Computed values

crystal & system & theory & remark & result \\
\hline
CH$_3$O* → CH$_3$* + O* on the Si-terminated TaSi$_2$(10-12) surface & - & RPBE//rev-vdW-DF2 & a structure isn't fully relaxed; the surface itself rearranges & activation energy (E$_a$) relative to the adsorbed reactant state 1.37 eV \\
Co(CH$_2$CHCH$_2$)* dissociation to Co(CH$_2$CHCH)* + H* at the (0001) surface of cobalt & - & RPBE//rev-vdW-DF2 & - & activation energy (E$_a$) relative to the adsorbed reactant state 0.70 eV \\
reaction Mo(N(CH3)2)4* → Mo(CH3NCH2)(N(CH3)2)3* + H* on Mo(110) precovered with 3.4 C2H5 per nm² & 1.75 nm² cell & r2SCAN+rVV10//rev-vdW-DF2 & the same calculation in rev-vdW-DF2 missed its lab check on clean surfaces' barriers & activation energy (E$_a$) relative to the adsorbed reactant state 0.49 eV; E$_{TS}$ − E(gas-phase reactant) -2.18 eV; difference in gas-referenced transition-state energy between the covered and clean surfaces (covered − clean) 1.79 eV \\
elementary step SiCl$_2$I$_2$* + * → SiClI$_2$* + Cl* on tetragonal MoSi$_2$(112) with Si termination & - & RPBE//rev-vdW-DF2 & an adsorbate has partly split; the path may rise further; the barrier may be far too high, as the path may not begin at the reactant's lowest pose; only an estimate, as no saddle converged; the reactant is unbound in this method, so this means little & activation energy (E$_a$) relative to the adsorbed reactant state 0.25 eV \\
CpH(ads) → Cp(ads) + H(ads) on Si-terminated NiSi$_2$(111) & - & r2SCAN+rVV10//rev-vdW-DF2 & the same calculation in rev-vdW-DF2 missed its lab check & activation energy (E$_a$) relative to the adsorbed reactant state 1.32 eV; E$_{TS}$ − E(gas-phase reactant) -0.33 eV \\
reaction Al(MeCp)I2* → Al(MeCp)I* + I* on Al/Sc-terminated Al3Sc(111) & - & r2SCAN+rVV10//rev-vdW-DF2 & the same calculation in rev-vdW-DF2 missed its lab check & activation energy (E$_a$) relative to the adsorbed reactant state 0.09 eV; E$_{TS}$ − E(gas-phase reactant) -2.31 eV \\
the reaction SiH3OCH(CH3)2* → CH3CH(CH3)O* + SiH3* on Si-terminated C49-TiSi2(021) (axes a < c < b) & - & r2SCAN+rVV10//rev-vdW-DF2 & the same calculation in rev-vdW-DF2 missed its lab check; DFT didn't follow the whole path & activation energy (E$_a$) relative to the adsorbed reactant state 0.71 eV; E$_{TS}$ − E(gas-phase reactant) 0.09 eV \\
the reaction Mo(NH2)F5* → MoF5* + NH2* on Mo/N-terminated β-Mo2N(001) & - & rev-vdW-DF2 & this method missed its lab check & activation energy (E$_a$) relative to the adsorbed reactant state 0.26 eV \\
surface reaction CH$_3$C(CH)NC_ads → CH$_3$CCH_ads + CN_ads at the Ni/Si-terminated (111) surface of NiSi & - & r2SCAN+rVV10//rev-vdW-DF2 & the same calculation in rev-vdW-DF2 missed its lab check; the surface itself rearranges & activation energy (E$_a$) relative to the adsorbed reactant state 0.82 eV \\
surface reaction CO$_2$_ads → CO_ads + O_ads on Ru(10-15) with 8.9 × 10¹⁴ cm⁻² of preadsorbed O & 1.35 nm² cell & RPBE//rev-vdW-DF2 & the barrier may be too high, as the path starts above the reactants' lowest state; the layer rearranges into a higher form than its reference, and a lower one may exist; the search may have missed a lower arrangement of the layer; the reactant is unbound in this method, so this means little & activation energy (E$_a$) relative to the adsorbed reactant state 1.37 eV \\
surface reaction Ti(HF)NF_ads → TiNF_ads + HF_ads at the N/Ti-terminated (100) surface of TiN & - & rev-vdW-DF2 & this method missed its lab check; freeing the products takes more than this barrier; a reactant or product has no intact minimum & activation energy (E$_a$) relative to the adsorbed reactant state 0.28 eV \\
CH$_3$CH$_2$CH$_2$* → CH$_3$CHCH$_2$* + H* on the Al-terminated Al$_3$Ti(110) surface & - & rev-vdW-DF2 & this method missed its lab check & activation energy (E$_a$) relative to the adsorbed reactant state 1.10 eV \\
the reaction SiCl2N(C(CH3)(NCH(CH3)2))(CH(CH3)2)* → iPr-amd* + SiCl2* on Co/Si-terminated CoSi2(110) & iPr-amd: N,N'-diisopropylacetamidinate & RPBE//rev-vdW-DF2 & - & activation energy (E$_a$) relative to the adsorbed reactant state 0.28 eV \\
C$_2$H$_2$* dissociation to CHC* + H* at the (211) surface of rhodium & - & r2SCAN+rVV10//rev-vdW-DF2 & the same calculation in rev-vdW-DF2 missed its lab check; the slab's lower magnetic state isn't used & activation energy (E$_a$) relative to the adsorbed reactant state 0.18 eV; E$_{TS}$ − E(gas-phase reactant) -3.32 eV \\
decomposition of adsorbed Al(acac)(N(CH$_3$)$_2$)2 to adsorbed Al(N(CH$_3$)$_2$)2 and adsorbed acetylacetonate on the Al/Rh-terminated (110) surface of RhAl & acac: acetylacetonate & RPBE//rev-vdW-DF2 & the saddle has no imaginary mode on a rigid slab; the barrier may be too low, as DFT didn't follow the whole path; a much lower path may exist; the reactant is unbound in this method, so this means little & activation energy (E$_a$) relative to the adsorbed reactant state 1.29 eV \\
the reaction HCHO* → CH2* + O* on Al-terminated RuAl(100) & - & rev-vdW-DF2 & this method missed its lab check & activation energy (E$_a$) relative to the adsorbed reactant state 0.86 eV; E$_{TS}$ − E(gas-phase reactant) -1.04 eV \\